First-principles data

tin in silicon (001) strained by −3% and exposed to antimony at Δμ = −0.39 eV was studied in VASP (PBE), where its surface energy equals 0.774 J/m², its clearing potential equals -0.811 eV and its distance to a phase boundary equals 0.42 eV.
Within r2SCAN, silicon in germanium (001) strained by −1.3% and exposed to antimony at Δμ = −0.04 eV is found to have a surface energy of 0.272 J/m², a clearing potential of -0.811 eV, a distance to a phase boundary of 0.77 eV and a segregation energy of 0.0432 eV.
Within VASP (PBE), Sb in Ge(001) at −1% strain under Cl at Δμ = −0.04 eV is found to have a surface energy of 0.209 J/m², a mean surface stress of -0.173 N/m, a distance to a phase boundary of 0.59 eV and a segregation energy of -0.915 eV.